Calculated properties

the gas-phase dissociation SbCl2(OtBu) → SbCl2 + OtBu | CCSD(T)//ωB97X-D3(BJ) (remark: not checked against measurements) | bond dissociation energy at 0 K 3.26 eV
gas-phase dissociation GaCl2(hfac) → GaCl2 + hfac, hfac: hexafluoroacetylacetonato | ωB97M-V//ωB97X-D3(BJ) (remark: not checked against measurements) | bond dissociation energy at 0 K 4.37 eV
gas-phase dissociation BMe2(NC4H8) → BMe(NC4H8) + CH3, ligand: pyrrolidino | r2SCAN-D4//ωB97X-D3(BJ) (remark: not checked against measurements) | bond dissociation energy at 0 K 4.04 eV
gas-phase dissociation MgCp2(OH2) → MgCp(OH2) + Cp | B2GP-PLYP-D3(BJ)//ωB97X-D3(BJ) (remark: not checked against measurements) | bond dissociation energy at 0 K 3.42 eV
gas-phase dissociation LaPhCl2 → LaCl2 + Ph | B2GP-PLYP-D3(BJ)//ωB97X-D3(BJ) (remark: not checked against measurements) | bond dissociation energy at 0 K 3.42 eV
gas-phase dissociation GaMe3(py) → GaMe3 + pyridine, py: pyridine | PBE0-D3(BJ)//ωB97X-D3(BJ) (remark: not checked against measurements) | bond dissociation energy at 0 K 0.76 eV
the gas-phase dissociation S(OtBu)2 → S(OtBu) + OtBu | ωB97M-V//ωB97X-D3(BJ) (remark: not checked against measurements) | bond dissociation energy at 0 K 2.80 eV
gas-phase dissociation Sn(OH)(Me-amd) → Sn(Me-amd) + OH, Me-amd: N,N'-dimethylacetamidinato | CCSD(T)//ωB97X-D3(BJ) (remark: not checked against measurements) | bond dissociation energy at 0 K 3.97 eV
gas-phase dissociation Zr(SiMe3)(OMe)3 → Zr(OMe)3 + SiMe3 | ωB97M-V//ωB97X-D3(BJ) (remark: not checked against measurements) | bond dissociation energy at 0 K 2.58 eV
the gas-phase dissociation NiMe2(cod) → NiMe2 + cod, cod: 1,5-cyclooctadiene | r2SCAN-D4//ωB97X-D3(BJ) (remark: not checked against measurements; a ground state's spin is unsure) | bond dissociation energy at 0 K 2.14 eV
gas-phase dissociation BBr3(py) → BBr3 + pyridine, py: pyridine | CCSD(T)//ωB97X-D3(BJ) (remark: not checked against measurements) | bond dissociation energy at 0 K 1.29 eV
gas-phase dissociation GeCl2(NHMe2) → GeCl(NHMe2) + Cl | CCSD(T)//ωB97X-D3(BJ) (remark: not checked against measurements) | bond dissociation energy at 0 K 4.16 eV
gas-phase dissociation Se(tBu)2 → Se(tBu) + tBu | B2GP-PLYP-D3(BJ)//ωB97X-D3(BJ) (remark: not checked against measurements) | bond dissociation energy at 0 K 2.34 eV
loss of GeH3 from Zr(GeH3)Cl3 to give ZrCl3 in the gas phase | CCSD(T)//ωB97X-D3(BJ) (remark: not checked against measurements) | bond dissociation energy at 0 K 2.37 eV
gas-phase dissociation Fe(C2Me2)(CO)4 → Fe(C2Me2)(CO)3 + CO, C2Me2: 2-butyne | r2SCAN-D4//ωB97X-D3(BJ) (remark: not checked against measurements) | bond dissociation energy at 0 K 0.83 eV
loss of N2 from Fe(CO)4(N2) to give Fe(CO)4 in the gas phase | ωB97M-V//ωB97X-D3(BJ) (remark: not checked against measurements; the double hybrid and the other functionals disagree; a ground state's spin is unsure) | bond dissociation energy at 0 K 0.36 eV
gas-phase dissociation YCl2(OSiMe3) → YCl(OSiMe3) + Cl | PBE0-D3(BJ)//ωB97X-D3(BJ) (remark: not checked against measurements) | bond dissociation energy at 0 K 5.21 eV
gas-phase dissociation SbCl2(NHtBu) → SbCl(NHtBu) + Cl | r2SCAN-D4//ωB97X-D3(BJ) (remark: not checked against measurements) | bond dissociation energy at 0 K 3.52 eV
the gas-phase dissociation AsMe2(NiPr2) → AsMe2 + NiPr2 | PBE0-D3(BJ)//ωB97X-D3(BJ) (remark: not checked against measurements) | bond dissociation energy at 0 K 2.24 eV
gas-phase dissociation HiPr-fmd → iPr-fmd + H, parent molecule: N,N'-diisopropylformamidine | CCSD(T)//ωB97X-D3(BJ) (remark: not checked against measurements) | bond dissociation energy at 0 K 4.08 eV
the gas-phase dissociation GaMe3(thf) → GaMe3 + THF, thf: tetrahydrofuran | PBE0-D3(BJ)//ωB97X-D3(BJ) (remark: not checked against measurements) | bond dissociation energy at 0 K 0.57 eV
gas-phase dissociation Sn(OH)(iPr-amd) → Sn(iPr-amd) + OH, iPr-amd: N,N'-diisopropylacetamidinato | r2SCAN-D4//ωB97X-D3(BJ) (remark: not checked against measurements) | bond dissociation energy at 0 K 3.82 eV
gas-phase dissociation TePhCl → TePh + Cl | CCSD(T)//ωB97X-D3(BJ) (remark: not checked against measurements) | bond dissociation energy at 0 K 2.56 eV
gas-phase dissociation Nb(O)Et3 → NbEt3 + O | PBE0-D3(BJ)//ωB97X-D3(BJ) (remark: not checked against measurements) | bond dissociation energy at 0 K 7.62 eV
gas-phase dissociation WCl5(NMe3) → WCl5 + NMe3 | r2SCAN-D4//ωB97X-D3(BJ) (remark: not checked against measurements) | bond dissociation energy at 0 K 1.00 eV
gas-phase dissociation Sb(SiMe3)Cl2 → Sb(SiMe3)Cl + Cl | PBE0-D3(BJ)//ωB97X-D3(BJ) (remark: not checked against measurements) | bond dissociation energy at 0 K 3.36 eV
gas-phase dissociation Ti(OMe)4(OMe2) → Ti(OMe)3(OMe2) + OCH3 | PBE0-D3(BJ)//ωB97X-D3(BJ) (remark: not checked against measurements) | bond dissociation energy at 0 K 3.73 eV
gas-phase dissociation WCl5(OtBu) → WCl5 + OtBu | B2GP-PLYP-D3(BJ)//ωB97X-D3(BJ) (remark: not checked against measurements) | bond dissociation energy at 0 K 3.39 eV
H atom loss from gaseous SeH(NiPr2) to form Se(NiPr2) | B2GP-PLYP-D3(BJ)//ωB97X-D3(BJ) (remark: not checked against measurements) | bond dissociation energy at 0 K 2.47 eV
gas-phase reaction GaCl2[N(SiMe3)2] → GaCl2 + N(SiMe3)2, hmds: bis(trimethylsilyl)amido | r2SCAN-D4//ωB97X-D3(BJ) (remark: not checked against measurements) | bond dissociation energy at 0 K 3.70 eV
the gas-phase dissociation Ge(MeCp)2 → Ge(MeCp) + MeCp | r2SCAN-D4//ωB97X-D3(BJ) (remark: not checked against measurements) | bond dissociation energy at 0 K 2.53 eV
the gas-phase dissociation SbMe2(tBu) → SbMe2 + tBu | B2GP-PLYP-D3(BJ)//ωB97X-D3(BJ) (remark: not checked against measurements) | bond dissociation energy at 0 K 2.15 eV